DFT results

compound, space group, system, method, remark, E_form [eV]
CoCr4InSe8, F-43m, "neutral Co-on-Se antisite (next to 1 Co and 3 Cr), 28-site supercell, all Δμ = 0 relative to the elemental phases", r²SCAN, doubtful: it includes the strain energy of another functional's geometry, 4.8
BaGa2Pd3, P6/mmm, "neutral Ga vacancy, 36-site supercell, all Δμ = 0 relative to the elemental phases", PET-OMat-S (machine-learned potential), -, 1.4
BaSrPBr, R3m, "neutral P vacancy, 28-atom cell, from the pure elements", r²SCAN, -, 3.8
BaSn2F5I, Pmma, "neutral I vacancy, 36-atom cell, from the pure elements", r2SCAN+rVV10, -, 3.6
HfMn4Al, F-43m, "neutral Mn vacancy, 24-atom cell, from the pure elements", PET-OMat-S (machine-learned potential), -, 1.8
Fe4Pd3Pt, Cmmm, "neutral Pt vacancy, 32-site supercell, all Δμ = 0 relative to the elemental phases", GGA-PBEsol, -, 2.8
Mo2S8SnW, P3m1, "neutral S-on-Mo antisite (site 1 of 2), 36-site supercell, all Δμ = 0 relative to the elemental phases", PET-MAD-S 1.6 (machine-learned potential), doubtful: it includes the strain energy of another functional's geometry, 5.5
Mg5Sn2, C2/c, "neutral Sn vacancy, supercell of 28 atoms, under magnesium-rich conditions", LDA, doubtful: it includes the strain energy of another functional's geometry, 0.9